## intermediate in the gas-phase exchange of ligands between MoOF$_4$ and AlH$_3$ to give MoH(O)F$_3$ and AlH$_2$F, spin singlet, original and newly formed bonds coexisting
ωB97X-V results
r(Mo–Al) for the extra bond linking the two reactants: 3.04 Å
Mayer bond index of the additional Mo–Al bond joining the two reactants: 0.18
sum of Hirshfeld atomic charges Σq over the fragment from reactant 1: -0.06 e